First-principles data

SnCdCu₂Te₃S (010) (Cm) / RPBE (remark: relaxed again to a volume 9% larger than its try's) / DFT-RPBE adsorption energy E_ads of H: 0.48 eV
AuZnCuSiSe₂S₂ (100) (P2₁) / RPBE / DFT-RPBE adsorption energy E_ads of H: 0.86 eV
Pd₆Fe₇ (110) (Pbam) / RPBE / DFT-RPBE adsorption energy E_ads of H: -0.41 eV / DFT-RPBE adsorption energy E_ads of S: -1.654 eV / difference in energy of adsorption (H minus S) at the GGA-RPBE level: 1.25 eV
Ni₂MgCe₂ (001) (P4/mbm) / RPBE / DFT-RPBE adsorption energy E_ads of H: -0.45 eV
Co₂MnY₂ (001) (Immm) / RPBE / DFT-RPBE adsorption energy E_ads of H: -0.47 eV / DFT-RPBE adsorption energy E_ads of S: -2.44 eV / difference in energy of adsorption (H minus S) at the GGA-RPBE level: 1.97 eV
CuIr₂La₃ (001) (Pnma) / RPBE / DFT-RPBE adsorption energy E_ads of H: -0.57 eV / E_ads of NH (RPBE): -0.82 eV / RPBE adsorption energy of H relative to that of NH: 0.25 eV
GaMg (100) (I4₁/a) / RPBE / DFT-RPBE adsorption energy E_ads of H: 0.21 eV
Ni3Si4 (R-3m), (10-14) surface / RPBE / DFT-RPBE adsorption energy E_ads of H: -0.37 eV
OsNiSb₄ (110) (P2/m), slab: large / RPBE / DFT-RPBE adsorption energy E_ads of H: -0.39 eV
Ti3SiC2 (P63/mmc), (10-10) surface / RPBE / DFT-RPBE adsorption energy E_ads of H: 0.03 eV
Bi₃In₅ (I4/mcm) / RPBE (remark: relaxed again to a c axis 10% longer than its try's) / DFT-RPBE adsorption energy E_ads of H: 0.57 eV / E_ads of OH (RPBE): 0.31 eV / RPBE adsorption energy of H relative to that of OH: 0.25 eV
ZnZr₈Hf₂Sb₅ (001) (I422) / RPBE / DFT-RPBE adsorption energy E_ads of H: -0.97 eV
Zr2Ni6Cu (C2/m), (001) surface, slab: large / RPBE / DFT-RPBE adsorption energy E_ads of H: -0.77 eV
Mn₁₂Ge₅ (101̄0) (R32) / RPBE / DFT-RPBE adsorption energy E_ads of H: -0.51 eV / DFT-RPBE adsorption energy E_ads of N: -1.41 eV / difference in energy of adsorption (H minus N) at the GGA-RPBE level: 0.91 eV
C40 TaGe₂ (112̄1) / RPBE / DFT-RPBE adsorption energy E_ads of H: -0.23 eV / E_ads of NH₂ (RPBE): -0.82 eV / RPBE adsorption energy of H relative to that of NH₂: 0.60 eV
In₂Zr₄N (001) (I4₁/amd) / RPBE / DFT-RPBE adsorption energy E_ads of H: -0.056 eV